| formula | case | functional | remark | surface stress f along the 5.04 Å cell axis (f > 0 for tension) [N/m] | surface stress τ transverse to the 5.04 Å unit-cell edge (τ > 0 tensile) [N/m] | magnitude of the surface shear stress along the 5.04 Å cell edge [N/m] |
|---|---|---|---|---|---|---|
| a free-standing (010) film of 6 cation layers cut from polar orthorhombic (Pca21) HfO2 | polar axis c, with 1 NH3 taken up on each face per 26 Å² cell | r2SCAN+rVV10 | not checked against measurements | -2.89 | 1.09 | 0.74 |